Calculated properties

Task: estimate the DFT-LDA result for SrCaNi2Zn (space group Imm2, no. 44).
Answer: calculated energy band gap 0.0 eV

Q: What does hybrid DFT (HSE06) give for WV3C4 (space group Amm2) (on the lattice of WSi3C4)?
A: The calculated energy band gap is 0.0 eV.

Task: estimate the HSE12s result for Cs2LiIrCl6 (space group Fm-3m, no. 225).
Answer: calculated energy band gap 3.3 eV

Task: estimate the DFT (r2SCAN) result for Pb3GeS4 (space group Amm2, no. 38) (keeping the Pb3SnS4 lattice).
Answer: calculated energy band gap 1.4 eV

Q: What does hybrid DFT (HSE06) give for RbAlS2 (space group C2/c, no. 15)?
A: The calculated energy band gap is 4.4 eV.

Task: estimate the hybrid DFT (HSE06) result for Mn (manganese) (space group R-3m, no. 166).
Answer: calculated energy band gap 0.0 eV
In the lab, Mn (phase not stated) shows a band gap of 0 eV (a metal, no gap).

Task: estimate the DFT (PBEsol) result for Sr2STe (space group P4/mmm, no. 123) (keeping the Ba2STe lattice).
Answer: calculated energy band gap 2.1 eV

Task: estimate the DFT-LDA result for BaSe2Te (space group Cc, no. 9) (remark: doubtful: it relaxed to a cell whose proportions differ from the given one's by over 8%).
Answer: calculated energy band gap 1.1 eV

Q: What does DFT (PBEsol) give for Na2S3 (space group Fdd2)?
A: The calculated energy band gap is 1.7 eV.

Q: What does hybrid DFT (HSE06) give for NbCu2 (space group P6/mmm) (on the lattice of NbAu2)?
A: The calculated energy band gap is 0.0 eV.

Q: What does r2SCAN+rVV10 give for ZnCo3Ge2 (space group P6/mmm)?
A: The calculated energy band gap is 0.0 eV.

Task: estimate the HISS result for CuZnScSe3 (space group Cm).
Answer: calculated energy band gap 2.6 eV